Computed values

PBEsol predicts that oxygen on the carbon site in Nb2CAs MAX phase (1 of 8 replaced) has a near-Fermi-level density of states (DOS, window half-width ≈ 0.4 eV) of 0.401 states/eV per atom. LDA predicts that NbTa2TiC4 (P2/m) has a near-Fermi-level density of states (DOS, window half-width ≈ 0.4 eV) of 0.327 states/eV per atom. PBE predicts that Re2VAl (F-43m) has a near-Fermi-level density of states (DOS, window half-width ≈ 0.4 eV) of 0.907 states/eV per atom and a formation energy referenced to the Fm-3m phases of AlRe3 and AlV3 of -88.01 meV/atom. LDA gives Zr substituting for Nb (site 3 of 3) in NbSiC2 (P3m1) (1 in 9) a near-Fermi-level density of states (DOS, window half-width ≈ 0.4 eV) of 0.355 states/eV per atom. PBEsol gives gallium on the zinc site in Ni2ZnO4 (I41/a) (1 of 4 replaced) a near-Fermi-level density of states (DOS, window half-width ≈ 0.4 eV) of 0.509 states/eV per atom, a spin polarization ratio near the Fermi energy of 85.73 %, a M_tot per cell of 8.997 Bohr magnetons and a largest on-site spin moment of 0.860 Bohr magnetons. LDA predicts that fluorine on the nitrogen site (site 3 of 5) in Nb4TaN5 (Amm2) (with 20% fluorine) has a near-Fermi-level density of states (DOS, window half-width ≈ 0.4 eV) of 0.319 states/eV per atom. r²SCAN+rVV10 gives a neutral Mo vacancy in TaMoSe4 (Cm) (36-atom cell) a near-Fermi-level density of states (DOS, window half-width ≈ 0.4 eV) of 0.385 states/eV per atom. r2SCAN predicts that ReMoS2Te2 (Imm2) has a near-Fermi-level density of states (DOS, window half-width ≈ 0.4 eV) of 0.394 states/eV per atom.